| Crystal | Space group | Case | Theory | Remark | Result |
|---|---|---|---|---|---|
| YSc4GaN6 | P2/m | ε_[100] = +3%, uniaxial | r2SCAN | - | hole mass (harmonic mean over directions) 0.402 m_e; energy relative to the unstrained cell 9.775 meV/atom; uniaxial stress, positive in tension 9.031 GPa |
| C6H14N8NiO2 | P2_1/c | at a pressure of 8 GPa | rev-vdW-DF2 | doubtful | hole mass (harmonic mean over directions) 3.593 m_e |
| Cs2TeCl4Br2 | I4/mmm | - | vdW-DF3-opt1 | - | hole mass (harmonic mean over directions) 1.370 m_e |
| K2TlPO4 | Imm2 | (001) biaxial strain, ε∥ = +1.5%, ε⊥ = 0 | HLE17 | doubtful | hole mass (harmonic mean over directions) 1.937 m_e |
| YbOCl | R-3m | - | MS1 | 4f levels left out | hole mass (harmonic mean over directions) 2.298 m_e |
| C2H6N10O2 | P-1 | at 1.5 GPa | HSE06+D3 | doubtful: two programs disagree under rVV10 | hole mass (harmonic mean over directions) 3.835 m_e |
| LaTaN2O | Fmmm | ε_[100] = +3%, uniaxial | vdW-DF-cx | doubtful | hole mass (harmonic mean over directions) 2.462 m_e |
| SrSnSe2 | Cm | - | TASK | - | hole mass (harmonic mean over directions) 0.163 m_e |
| C6H8Cl6Cu2N4 | P-1 | -2.4% equibiaxial strain in (001) | rVV10 | not the ground state; doubtful: the gap is so narrow that the bands may be inverted | hole mass (harmonic mean over directions) 1.437 m_e |
| C3H5N3O8 | Cmc21 | - | r2SCAN+D3(BJ) | doubtful | hole mass (harmonic mean over directions) 6.247 m_e |
| R-niobium(V) oxide | - | ε_[001] = +1.2%, uniaxial | r2SCAN | - | hole mass (harmonic mean over directions) 1.940 m_e; energy relative to the unstrained cell 1.059 meV/atom; uniaxial stress, positive in tension 2.243 GPa |
| C3H6N10O3 | P1 | at a pressure of 4 GPa | PBEsol+D3(BJ) | - | hole mass (harmonic mean over directions) 1.736 m_e |